r2SCAN predicts that Sr2Al3Ge in Pmm2 has a K0 of 47 GPa.
r2SCAN+U predicts that monoclinic Li3Co3MnO8 in C2/m, #12 has a calculated Eg^dir of 1.90 eV.